Computed values

transition-state theory on optB88-vdW//r²SCAN+rVV10 (no better than guessing on published processes) gives the initial uptake of tricarbonyl(1,3-cyclohexadiene)ruthenium after the inhibitor trimethoxy(propyl)silane (100 Pa; a full layer wherever it stays) on bare Ru(0001) vs. a-SiO₂ (4.1 OH/nm²) (precursor at 10 Pa) (remark: r2SCAN+rVV10 missed its lab check on sticking probabilities; first steps on ideal surfaces, not a film's selectivity; one patch of a glass that a learned potential made; the slab has a lower form; this approach missed its lab check on selectivity; uptake on Ru(0001) is rough; uptake on SiO2 may be too low) a log10 of the Ru(0001)/SiO₂ uptake rate ratio at 250 °C of 3.2 and a log10 of the Ru(0001)/SiO₂ uptake rate ratio at 350 °C of 2.4.